Simulation summary

At the DFT (r2SCAN) level, ZnAlP3 in Pnn2 shows a crystal density of 3.06 g/cm3, a formation energy ΔEcp relative to the most competing phases of 93 meV/atom and an atomization energy per atom of 3.45 eV/atom.
At the DFT (r2SCAN) level, Sr3Pd4H12 in P4/mmm shows a crystal density of 5.57 g/cm3, a formation energy ΔEcp relative to the most competing phases of 24 meV/atom, an atomization energy per atom of 3.07 eV/atom and a D(EF) of 0.14 per eV per atom.
At the DFT (r2SCAN) level, ScGaGe2 in Cmcm shows a crystal density of 5.82 g/cm3, an atomization energy per atom of 4.06 eV/atom and a D(EF) of 0.395 per eV per atom.
At the DFT-PBEsol level, Ti2Al3 in C2/m shows a crystal density of 3.75 g/cm3, a formation energy ΔEcp relative to the most competing phases of 25 meV/atom and a D(EF) of 0.68 per eV per atom.
According to DFT (r2SCAN), Dy3Sc2Ga3O12 in Ia-3d has a crystal density of 6.71 g/cm3 and a formation energy ΔEcp relative to the most competing phases of -23 meV/atom.
According to DFT (r2SCAN), Fe3Cd2B in P4132 has a crystal density of 8.36 g/cm3, a formation energy ΔEcp relative to the most competing phases of 386 meV/atom, an atomization energy per atom of 3.45 eV/atom and a D(EF) of 0.37 per eV per atom.
At the DFT (r2SCAN) level, Zn3OH2(OH)2 in Imm2 shows a crystal density of 3.94 g/cm3, a formation energy ΔEcp relative to the most competing phases of 76 meV/atom and an atomization energy per atom of 3.13 eV/atom.
According to DFT (r2SCAN), Cu4Sc5Zr10N20 in C2/m has a crystal density of 5.45 g/cm3, a formation energy ΔEcp relative to the most competing phases of 87 meV/atom, an atomization energy per atom of 6.39 eV/atom and a D(EF) of 0.24 per eV per atom.
At the DFT (r2SCAN) level, K3GaWN4 in Pnna shows a crystal density of 4.22 g/cm3, a formation energy ΔEcp relative to the most competing phases of 116 meV/atom and an atomization energy per atom of 4.10 eV/atom.
At the DFT (r2SCAN) level, Lu2Ge2O7 (lutetium pyrogermanate) in C2/m shows a crystal density of 6.76 g/cm3, a formation energy ΔEcp relative to the most competing phases of 28 meV/atom and an atomization energy per atom of 6.11 eV/atom.
At the DFT (r2SCAN) level, TaAsO4 in Cc shows a crystal density of 6.62 g/cm3, a formation energy ΔEcp relative to the most competing phases of 34 meV/atom and an atomization energy per atom of 5.96 eV/atom.
According to DFT (r2SCAN), ZrTe (zirconium monotelluride) in P4/nmm has a crystal density of 6.90 g/cm3, an atomization energy per atom of 4.98 eV/atom and a D(EF) of 0.375 per eV per atom.
According to DFT (r2SCAN), MnSb2 (manganese diantimonide) in I4/mcm has a crystal density of 7.39 g/cm3, a formation energy ΔEcp relative to the most competing phases of 158 meV/atom, an atomization energy per atom of 2.76 eV/atom and a D(EF) of 0.42 per eV per atom.
According to DFT (r2SCAN), TaPt9Ga2 in P-3m1 has a crystal density of 18.93 g/cm3, a formation energy ΔEcp relative to the most competing phases of 10 meV/atom, an atomization energy per atom of 5.98 eV/atom and a D(EF) of 0.37 per eV per atom.
At the DFT (r2SCAN) level, MgZr2O5 in Cmcm shows a crystal density of 4.42 g/cm3, a formation energy ΔEcp relative to the most competing phases of 56 meV/atom and an atomization energy per atom of 6.90 eV/atom.
At the r2SCAN+rVV10 level, Ag2HgSiSe3S in Cm shows a crystal density of 6.11 g/cm3, a formation energy ΔEcp relative to the most competing phases of 42 meV/atom and an atomization energy per atom of 3.20 eV/atom.
At the r2SCAN+rVV10 level, In2Se7 in P212121 shows a crystal density of 4.84 g/cm3, a formation energy ΔEcp relative to the most competing phases of 62 meV/atom and an atomization energy per atom of 3.00 eV/atom.
At the r2SCAN+U level, Ca2Cu6Pt7AuO24 in P-1 shows a crystal density of 9.44 g/cm3, a formation energy ΔEcp relative to the most competing phases of 43 meV/atom and a D(EF) of 0.28 per eV per atom.
According to DFT (r2SCAN), MgScAlO4 in P2/m has a crystal density of 3.55 g/cm3, a formation energy ΔEcp relative to the most competing phases of 36 meV/atom and an atomization energy per atom of 6.35 eV/atom.
According to r2SCAN+rVV10, anti-Ruddlesden-Popper Sr4Sb2O in I4/mmm has a crystal density of 4.79 g/cm3, a formation energy ΔEcp relative to the most competing phases of -78 meV/atom and an atomization energy per atom of 4.16 eV/atom.
At the r2SCAN+rVV10 level, Cs2LuMg2ScSe6 in P21/c shows a crystal density of 4.73 g/cm3, a formation energy ΔEcp relative to the most competing phases of 19 meV/atom and an atomization energy per atom of 4.27 eV/atom.
According to DFT (r2SCAN), Ti13Ge2O30 in Pmmm has a crystal density of 4.17 g/cm3 and an atomization energy per atom of 6.48 eV/atom.
According to r2SCAN+rVV10, AlMoSb11As11Te36 in P1 has a crystal density of 6.09 g/cm3, a formation energy ΔEcp relative to the most competing phases of 37 meV/atom, an atomization energy per atom of 2.80 eV/atom and a D(EF) of 0.00 per eV per atom.
According to DFT (r2SCAN), CoNi4BiSb4 in Cmcm has a crystal density of 9.40 g/cm3, a formation energy ΔEcp relative to the most competing phases of 52 meV/atom, an atomization energy per atom of 3.73 eV/atom and a D(EF) of 0.51 per eV per atom.
At the DFT (r2SCAN) level, Zr10Te11 in P3m1 (no spin) shows a crystal density of 7.27 g/cm3, an atomization energy per atom of 4.91 eV/atom and a D(EF) of 0.372 per eV per atom.
At the DFT (r2SCAN) level, USbSe in P4/nmm shows a crystal density of 9.21 g/cm3, a formation energy ΔEcp relative to the most competing phases of -93 meV/atom, an atomization energy per atom of 4.73 eV/atom and a D(EF) of 0.59 per eV per atom.
At the DFT (r2SCAN) level, CdInAlGeP4 in I-4 shows a crystal density of 4.13 g/cm3, a formation energy ΔEcp relative to the most competing phases of 11 meV/atom and an atomization energy per atom of 3.42 eV/atom.
According to DFT (r2SCAN), Fe2PdPt in P4/mmm has a crystal density of 12.43 g/cm3, a formation energy ΔEcp relative to the most competing phases of 2 meV/atom, an atomization energy per atom of 5.01 eV/atom and a D(EF) of 0.61 per eV per atom.
At the r2SCAN+U level, SmNiO3 (samarium nickelate) in R-3 shows a crystal density of 7.90 g/cm3 and a formation energy ΔEcp relative to the most competing phases of 14 meV/atom.
At the DFT (r2SCAN) level, KGe2N3 in Cmc21 shows a crystal density of 4.80 g/cm3 and an atomization energy per atom of 4.09 eV/atom.
According to DFT (r2SCAN), Tl2Sc5N4 in P-3m1 has a crystal density of 7.12 g/cm3, a formation energy ΔEcp relative to the most competing phases of 60 meV/atom, an atomization energy per atom of 5.55 eV/atom and a D(EF) of 0.25 per eV per atom.
According to DFT (LDA), La2NiP in Cmcm has a crystal density of 6.25 g/cm3 and a D(EF) of 0.56 per eV per atom.